DFT results

Crystal  Space group  Case  Theory  Remark  K_0 [GPa]  measured
Fe2PtPd9  P4/mmm, no. 123  -  PET-OMat-S (machine-learned potential)  -  150  -
ordered ZnSe0.5Te0.5  P3m1, no. 156  -  PET-OMAD-S (machine-learned potential)  -  55  -
Ba8As4OH2  I4/mmm, no. 139  lattice parameters set to Ba8Sb4OH2 values  DFT (PBEsol)  -  25  -
LaYbAl2O6  P-3m1, no. 164  -  MACE-MPA-0 (machine-learned potential)  -  119  -
ZrSi3C4  P3m1  -  SevenNet-0 (machine-learned potential)  -  199  -
simple cubic Bi  -  -  PBE+D3(BJ)  -  52  Bi (R-3m): bulk modulus = 31.5 GPa (300 K)
ZnSnO3  R32  -  rigid-ion Morse (force field)  -  160  -
CoNiCuAl  P4mm, no. 99  -  EAM (force field)  doubtful: it relaxed to a cell whose proportions differ from the given one's by over 8%  101  -
Mo3Fe3Al2  R-3m, no. 166  -  MACE-MPA-0 (machine-learned potential)  -  184  -
PtNi3Ge2Si2  Pm  -  PET-OMat-S (machine-learned potential)  -  149  -
HfTiV2Si4  Pm  -  PET-OMat-S (machine-learned potential)  -  157  -
CoPtNi2  R-3m, no. 166  -  EAM (force field)  -  183  -